Calculated properties

SrAmTiO4 in I4mm
functional: r2SCAN+U
splitting between the top valence band and the next same-spin band: 0.00 eV

Li4FeSnO6 in C2
functional: r2SCAN+U
splitting between the top valence band and the next same-spin band: 0.87 eV

MgSc2MoO6 in P1
functional: r2SCAN+U
splitting between the top valence band and the next same-spin band: 0.02 eV

Bi2FeInO6 in R3
functional: r2SCAN+U
splitting between the top valence band and the next same-spin band: 0.00 eV

K2NaMnBr5 in Cmc21
functional: r2SCAN+U+rVV10
splitting between the top valence band and the next same-spin band: 0.00 eV

RbRhTeO6 in P312
functional: r²SCAN
splitting between the top valence band and the next same-spin band: 0.33 eV

Bi2NiZrO6 in P21/c
functional: r2SCAN+U
splitting between the top valence band and the next same-spin band: 0.00 eV

K2MnHf3S8 in R3m
functional: r2SCAN+rVV10
splitting between the top valence band and the next same-spin band: 0.21 eV